Calculated properties

[r²SCAN] Na₈BeAl₄Si₇O₂₄Cl₂ (space group P4̄), (101) face: E_surf = 1.06 J m-2
[r²SCAN] pyrite-type copper diselenide: ρ = 6.38 g/cm³, energy relative to competing phases = 9 meV/atom, energy of cohesion = 3.11 eV/atom, D(EF) = 0.57 per eV per atom